First-principles data

Ca6CBi2 [Fm-3m], temperature: 900, bands: hse06, carriers: holes, doping: 19 by perturbation theory (r2SCAN) → high-frequency dielectric constant ε_∞ used in the AMSET calculation 13.4
RaLaGaTiO6 [R3] by r2SCANh → computed E_g (direct) 4.35 eV, computed electronic band gap E_g with SOC included 4.06 eV, density 7.70 g cm⁻³, energy relative to competing phases 73 meV/atom
B2O3 [Aea2, No. 41], temperature: 300 by DFT-r2SCAN → highest principal lattice thermal conductivity (LTC) at 300 K from an r2SCAN phonon BTE calculation 66.43 W/(m·K), κ_L (avg., isotopically pure, 300 K, r2SCAN-BTE) 63.57 W/(m·K), four-phonon (4ph) share of scattering among the phonons responsible for heat transport at 300 K from the Peierls–Boltzmann equation in r2SCAN 8.4 %, κ-weighted median phonon MFP (r2SCAN, BTE, 300 K) 167.8 nm, lattice thermal conductivity κ_a at 300 K from r2SCAN BTE calculations 57.13 W/(m·K), b-axis κ_l at T = 300 K obtained by solving the BTE with the r²SCAN functional 64.24 W/(m·K) [measured: B2O3 (amorphous): thermal conductivity 0.52 W/(m K) (298 K, hot-wire)]
ZrTi4C5 [R-3m, No. 166] by DFT-r2SCAN → atomic volume 10.7 Å^3/atom
PbGe3Te4 [R3m, No. 160] by DFT-HSE06 → computed E_g (direct) 1.03 eV
Li4Al2Ti5Nb4O25 [P1, No. 1] by DFT-HSE06 → computed E_g 3.99 eV
IrTe2 [P-3m1, No. 164] by DFT-r2SCAN → second-highest principal plasma energy divided by the highest 1, flat-surface solar absorptance 45 %, Q_LSP (−ε′/ε″) at 1550 nm 0.58, 1550 nm reflectivity 72 %, difference in reflectivity between polarization directions at a wavelength of 1550 nm 4 points
Ba2LaGaO5 [P2_1/c, No. 14], temperature: 300 by DFT-HSE06 → component of the lattice thermal conductivity tensor along c at 300 K (DFT-HSE06, BTE) 1.30 W/(m·K)